Computed values

compound, symmetry, functional, result
CrPHS, "R3m, rhombohedral", r²SCAN+rVV10, H-site Vzz 1.61 ×10²¹ V/m²; H quadrupolar asymmetry parameter ηQ 0.00; absolute value of eQV_zz/h at the hydrogen nucleus 0.111 MHz; highest-frequency H NQR line 0.084 MHz; S-site Vzz -4.16 ×10²¹ V/m²; S quadrupolar asymmetry parameter ηQ 0.00
ZrTeS, "P63mc, hexagonal", r²SCAN+rVV10, S-site Vzz 0.65 ×10²¹ V/m²; S quadrupolar asymmetry parameter ηQ 0.01; absolute value of eQV_zz/h at the sulfur nucleus 1.09 MHz; highest-frequency S NQR line 0.544 MHz